Calculated properties

Compound	Symmetry	System	Functional	Average DOS within approximately ±0.4 eV of the Fermi level [states/eV per atom]
Hf₃Si	No. 223	Ge_Si, 12.5% Ge-doped	DFT (PBEsol)	1.066